Computed values

With PBEsol on HSE06 geometries, we obtain for Mn on Si's site in 4H-SiC (space group P63mc) (4H polytype, charge -1, spin 2, on the quasi-cubic site of Si, about Cs symmetry, nucleus: Mn with 4 C at 2.01 to 2.04 Å, part of the defect and with the most spin) a spin density integrated over the atom's Voronoi cell of 3.369 electrons.
With PBEsol on HSE06 geometries, we obtain for interstitial Mn in diamond cubic Si (space group Fd-3m) (charge 0, spin 3/2, about C3v symmetry, nucleus: Si with 4 Si at 2.34 to 2.40 Å and 1 Mn at 2.78 Å, 2.78 Å from the atom with the most spin, mean of 3 alike) a spin density integrated over the atom's Voronoi cell of -0.010 electrons.